reaction HfHCp(NH)* → HfH(NH)* + (Cp)* on Hf/N-terminated HfN(100) / rev-vdW-DF2 (remark: the saddle has no imaginary mode on a rigid slab; a much lower path may exist; DFT didn't follow the whole path) / length of the breaking Hf-C bond in the transition state: 3.87 Å / transition-state net Bader charge of the adsorbate: -1.19 e / ZPE correction to the forward barrier: -0.07 eV